DFT results

LAK + Landauer transport predicts that Zn at the Σ9 (221)[1-10] symmetric tilt grain boundary in bcc Mo (substituting for Mo, 1.12 solute atoms per nm²) (remark: the same calculation in r2SCAN missed its lab check on pure metals' clean boundaries; may not be converged) has an added area-specific resistance vs. the undoped boundary of -0.030 fΩ m², an AR of 0.915 fΩ m², an average electron reflection coefficient of 51.3 % and a conductance per area from the Landauer formula of 0.5608 ×10¹⁵ S/m².